Simulation summary

CrMoNi8 (P4/m) was studied in TM, where its formation energy equals -0.02 eV per atom.
Within DFT-LDA, PdSnSb2 (Cmmm) is found to have a formation energy of -0.14 eV per atom.
Au2AgZn (P4mm) was studied in GGA-PBEsol, where its formation energy equals -0.10 eV per atom.
Within HSE, Sn4C3Ge (I-42m) (remark: doubtful: it includes the strain energy of another functional's geometry) is found to have a formation energy of 0.77 eV per atom.
CdZrGeO5 (C2/c) was studied in HSE, where its formation energy equals -2.27 eV per atom.
ScBN2 (R3m) was studied in MACE-MPA-0 (machine-learned potential), where its formation energy equals -0.77 eV per atom.
Within vdW-DF, HfNb2TiC4 (P2/m) is found to have a formation energy of -0.86 eV per atom.
wurtzite HgS was studied in GGA-PBEsol, where its formation energy equals -0.20 eV per atom. In experiments on HgS (phase not stated), the formation enthalpy is -58.16 kJ/mol, or -0.3014 eV/atom (298 K).